Computed values

- InPdTb (space group P-62m, no. 189): r²SCAN CIELAB lightness 76, color coordinate a* -3, b* coordinate in CIELAB colour space 0.00, chroma C* 3
- Cs2LiNp2S6 (space group C2/m): r2SCAN+rVV10 CBM effective mass 3.00 m₀